| Compound | Symmetry | Case | Theory | Remark | Result |
|---|---|---|---|---|---|
| SiC | P63mc | As on Si's site at the C core of the basal 30° Shockley partial, 4H polytype, Burgers vector 1/3⟨1-100⟩, line along ⟨11-20⟩, glide plane (0001), core structure: glide set, with its core atoms paired along the line, one defect per 12.3 Å of line | dielectric-dependent r2SCAN hybrid on r2SCAN geometries | the same calculation in r2SCAN missed its lab check in Si | dislocation binding energy of the defect with charge +1, positive if attractive 0.22 eV |
| methylated amorphous SiO2 (a model of SiOCH), with 2.8 Si-CH3 and 1.4 OH per nm² | - | reaction O-H* + SiMe2Cl2 → O-SiMe2Cl* + HCl (SiMe2Cl2 = dichlorodimethylsilane), 1.45 nm² cell, gas at 10 Pa | transition-state theory on optB88-vdW//r2SCAN+rVV10 | r2SCAN+rVV10 missed its lab check on sticking probabilities; one patch of a glass that a learned potential made; the slab may have a lower form | log10 of the net rate per site in s⁻¹ at 150 °C, for this reaction in the absence of competing ones -6.1; log10 of the net rate per site in s⁻¹ at 250 °C, for this reaction in the absence of competing ones -5.0; log10 of the net rate per site in s⁻¹ at 350 °C, for this reaction in the absence of competing ones -4.3; log10 of the net rate per site in s⁻¹ at 450 °C, for this reaction in the absence of competing ones -3.8 |
| V_O defect in the interface region of a-HfO$_{2}$ on a-In$_{3}$GaZn$_{2}$O$_{8}$ | - | 2.8 Å into the amorphous In3GaZn2O8 from interface 2, at a site bonded to 3 In + 1 Zn | DFT-HSE06 | one site in one model; one charge is only metastable; the glass itself may hold the carrier; a lower structure may be missing; this method missed its lab check | defect level (+2/+1) above E$_{V}$ of a-In$_{3}$GaZn$_{2}$O$_{8}$ 2.30 eV; E$_{C}$ − E$_{t}$ (+2/+1, a-In$_{3}$GaZn$_{2}$O$_{8}$) -0.04 eV; defect level (+2/+1) above E$_{V}$ of a-HfO$_{2}$ 2.38 eV; E$_{C}$ − E$_{t}$ (+2/+1, a-HfO$_{2}$) 3.18 eV |
| Ru(0001), with a quarter layer of O in hcp hollows (2×2) | - | C atom (bonded to 3 H and N; C-N 1.45 Å; one of 3 alike) of intact adsorbed Al(NMe2)3, coverage 0.99 per nm² | r2SCAN on r2SCAN+rVV10 geometries | - | net Bader charge of the carbon atom in the ground state 0.36 e; Q$_{Bader}$ of C (final state, incl. core-hole charge) -0.73 e; ΔN$_{Bader}$ of the adsorbate (core-hole state minus ground state, overestimates charge transfer) 0.53 |
| SiH$_{3}$F(ads) on the mixed Si–Ti termination of C54-TiSi$_{2}$(131) (unit cell edges a < b < c) | - | - | optB88-vdW//rev-vdW-DF2 | the same calculation in rev-vdW-DF2 missed its lab check on binding energies | free energy of adsorption with harmonic vibrational contributions at 200 °C and 10 Pa 0.00 eV; free energy of adsorption with harmonic vibrational contributions at 300 °C and 10 Pa 0.25 eV; free energy of adsorption with harmonic vibrational contributions at 400 °C and 10 Pa 0.50 eV |
| SiI3 adsorbed on Co/Si-terminated CoSi2(110) | - | - | rev-vdW-DF2 | some starts fell apart, so it may be short-lived | net charge of the adsorbed species by Bader analysis -0.10 e; adsorbate-induced work function change, one adsorbate per 1.21 nm² -0.08 eV; highest harmonic wavenumber of the adsorbate 387 cm^-1 |
| wurtzite AlN with 12.5% Be and 12.5% Hf on the cation sublattice | - | stress-free, one quasi-random Al36Be6Hf6N48 cell | DFT (LDA) | the same calculation in r2SCAN+rVV10 missed its lab check; linear only in small fields | electromechanical coupling coefficient k_t² 16.6 % |
| CH$_{2}$CHCH$_{2}$ adsorbed on θ-CuAl$_{2}$(001) with Al termination | - | - | optB88-vdW//rev-vdW-DF2 | the same calculation in rev-vdW-DF2 missed its lab check | E$_{f}$ (vs. CH$_{4}$(g), H$_{2}$(g)) 1.95 eV |
| FeCp2 adsorbed on bare Cu(111) | - | coverage 1.14 per nm², intact | vdW-DF2 | the same calculation in r2SCAN+rVV10 missed its lab check | E$_{ad}$ (negative values indicate attraction to the surface) -0.46 eV |
| zircon (ZrSiO$_{4}$) | - | sodium at an interstitial site | DFT-HSE06 | a lower state may be missing; the carriers may be the host's own; this method missed its lab check on levels | ZPL (h⁺ capture at q = 0) 5.73 eV; relaxation energy for hole capture in charge state 0 0.60 eV; average phonon energy ⟨ħω⟩ for hole trapping at a defect of charge 0 95 meV; S (Huang–Rhys, lower bound) for h⁺ capture at q = 0 6.3; classical activation barrier to radiationless hole capture at a centre of charge 0 10.91 eV; PL peak position for radiative hole capture by the 0 charge state 5.12 eV |
| amorphous AlN | - | one He atom | r2SCAN on r2SCAN+rVV10 geometries | not checked against measurements; a learned potential made the glass; in some cells counted from a lower form of the glass | median activation energy of permeability for 5 model cells (peak of the lowest-barrier path across the glass, gas-phase reference) 2.49 eV; median diffusion barrier over 5 cells (highest point on the lowest-barrier path through the glass, relative to the lowest-energy site) 1.84 eV |
| single Mo adatom on the W(110) surface whose outermost layer is one-quarter Pd | - | - | RPBE | not checked against measurements; the added element's arrangement is assumed | lowest hopping diffusion barrier 1.344 eV; adatom–surface atom exchange barrier, E$_{ex}$ 0.891 eV |